Ti5AlPb2 [I4/mcm] by r2SCAN meta-GGA (remark: metallic, and in good metals electrons carry most of the heat) → B/G 1.68, longitudinal wave velocity 5.00 km s⁻¹, shear sound velocity 2.88 km s⁻¹, mean sound velocity vm 3.20 km s⁻¹, Debye temperature 359 K, κL,min 0.85 W/m·K
KPt2Te3 [R-3m] by r2SCAN+rVV10 → B/G 1.97, longitudinal wave velocity 2.60 km s⁻¹, shear sound velocity 1.43 km s⁻¹, mean sound velocity vm 1.60 km s⁻¹, Debye temperature 154 K, κL,min 0.32 W/m·K
CaAuInGa [#38] by r2SCAN meta-GGA (remark: metallic, and in good metals electrons carry most of the heat) → B/G 1.79, longitudinal wave velocity 3.83 km s⁻¹, shear sound velocity 2.16 km s⁻¹, mean sound velocity vm 2.41 km s⁻¹, Debye temperature 257 K, κL,min 0.58 W/m·K
Fe2As3Se [#6] by r2SCAN meta-GGA (remark: metallic, and in good metals electrons carry most of the heat) → B/G 1.19, longitudinal wave velocity 5.67 km s⁻¹, shear sound velocity 3.57 km s⁻¹, mean sound velocity vm 3.93 km s⁻¹, Debye temperature 467 K, κL,min 1.1 W/m·K
SrHf2N3 [Immm] by r2SCAN meta-GGA (remark: metallic, and in good metals electrons carry most of the heat) → B/G 1.86, longitudinal wave velocity 5.51 km s⁻¹, shear sound velocity 3.08 km s⁻¹, mean sound velocity vm 3.43 km s⁻¹, Debye temperature 418 K, κL,min 1.1 W/m·K
Ca2VO4 [I-42d] by r2SCAN+U → B/G 2.46, longitudinal wave velocity 6.26 km s⁻¹, shear sound velocity 3.22 km s⁻¹, mean sound velocity vm 3.60 km s⁻¹, Debye temperature 436 K, κL,min 1.2 W/m·K
Mn2RhPt9 [#123] by r2SCAN meta-GGA (remark: metallic, and in good metals electrons carry most of the heat) → B/G 2.63, longitudinal wave velocity 4.43 km s⁻¹, shear sound velocity 2.23 km s⁻¹, mean sound velocity vm 2.50 km s⁻¹, Debye temperature 302 K, κL,min 0.81 W/m·K
Rb2Se2O7 [C2/c] by r2SCAN meta-GGA → B/G 2.14, longitudinal wave velocity 3.14 km s⁻¹, shear sound velocity 1.69 km s⁻¹, mean sound velocity vm 1.88 km s⁻¹, Debye temperature 213 K, κL,min 0.52 W/m·K
La2TiRh3As4 [#115] by r2SCAN meta-GGA (remark: metallic, and in good metals electrons carry most of the heat) → B/G 3.16, longitudinal wave velocity 4.75 km s⁻¹, shear sound velocity 2.24 km s⁻¹, mean sound velocity vm 2.52 km s⁻¹, Debye temperature 280 K, κL,min 0.72 W/m·K
Zn2V3O8 [#186] by r2SCAN+U → B/G 2.82, longitudinal wave velocity 6.95 km s⁻¹, shear sound velocity 3.41 km s⁻¹, mean sound velocity vm 3.83 km s⁻¹, Debye temperature 520 K, κL,min 1.6 W/m·K
Ti3Nb3GeSi2 [#189] by r2SCAN meta-GGA (remark: metallic, and in good metals electrons carry most of the heat) → B/G 1.93, longitudinal wave velocity 6.83 km s⁻¹, shear sound velocity 3.78 km s⁻¹, mean sound velocity vm 4.21 km s⁻¹, Debye temperature 497 K, κL,min 1.3 W/m·K
La5Ag4In [P4/mmm] by r2SCAN meta-GGA (remark: metallic, and in good metals electrons carry most of the heat) → B/G 2.86, longitudinal wave velocity 3.30 km s⁻¹, shear sound velocity 1.61 km s⁻¹, mean sound velocity vm 1.81 km s⁻¹, Debye temperature 177 K, κL,min 0.39 W/m·K